Computed values

At the DFT (r2SCAN) level, Li2GeIrO6 [#146] shows a calculated density of 6.11 g/cm^3, an energy relative to competing phases of 54 meV atom⁻¹ and a cohesive energy of the solid of 4.63 eV/atom.